Calculations on CuH (cuprous hydride) in P6$_{3}$mc with DFT-r2SCAN yield an elastic shear modulus of 37 GPa and an E-modulus of 100 GPa.
Calculations on MnTc$_{2}$O$_{6}$ in P-31m with DFT-r2SCAN yield a crystal density of 6.56 g/cc and a crystal binding energy relative to isolated atoms of 5.40 eV atom⁻¹.